DFT results

With r2SCAN+D3(BJ), we obtain for In3GaSe2S2 (space group R3m) (+2% biaxial strain in the (0001) plane) a computed band-gap energy of 0.7 eV.
With HSE06, we obtain for IrCuAl2 (space group P4/mmm, no. 123) a density of states N(E) averaged over approximately EF ± 0.2 eV of 0.182 states/eV per atom and a Fermi velocity averaged over the Fermi surface of 9.478 10⁵ m/s.
Calculations on BaCN2 (space group R-3m) (-1% biaxial strain in the (0001) plane) with HSE06 yield an atomic volume of 20 Å^3/atom.
Calculations on RbNaTl2BrCl3 (space group Pm, no. 6) with GGA-PBEsol yield a Debye temperature derived from elastic moduli of 123.9 K.
With vdW-DF3-opt1, we obtain for Pt2S2SeTe (space group P1, no. 1) a density of states N(E) averaged over approximately EF ± 0.4 eV of 0.288 states/eV per atom.
With RS-DDH+SOC, we obtain for BiVO4 (space group Pbcn) a computed band-gap energy of 3.7 eV.
Calculations on Pb3ZnTe4 (space group C2/m, no. 12) with PET-OMAD-S (machine-learned potential) yield a Hill-averaged shear modulus GH of 15.87 GPa, a modulus of elasticity (Hill average) of 42.47 GPa, a ν (Hill average) of 0.338, a speed of sound (longitudinal, polycrystalline) of 2.812 km s⁻¹, a polycrystalline shear wave velocity of 1.393 km s⁻¹ and a Debye temperature derived from elastic moduli of 149.2 K.
With AK13, we obtain for ZnGeTeO6 (space group P312, no. 149) a harmonic mean of the directional hole effective masses of 4.081 mₑ.
Calculations on In2AlBN4 (space group Amm2) with HSE06 yield a computed direct gap Eg,dir of 1.711 eV.
Calculations on CaSnF6 (space group C2/m, no. 12) with HSE06 yield a computed direct gap Eg,dir of 8.098 eV.
With GGA-PBEsol, we obtain for Ca2AuMg (space group P4/mmm) an incompressibility of 39 GPa.
Calculations on Na2MgGeTe4 (space group I-42m, no. 121) with HISS yield an atomic volume of 30 Å^3/atom.